First-principles data

Q: What does HSE06 on r2SCAN geometries give for Fe replacing Si at the 90° Lomer dislocation in silicon (Fd-3m) (Burgers vector 1/2⟨110⟩, line along ⟨110⟩, glide plane (001), core structure: 5/7 ring, one defect per 15.4 Å of line) (remark: the same calculation in r2SCAN missed its lab check; the crystal between the cell's cores is strongly sheared)?
A: The defect–dislocation binding energy at EF = EV + 0.23 eV, positive for attraction is 1.09 eV and the defect–dislocation binding energy at EF = EV + 0.93 eV, positive for attraction is 1.27 eV.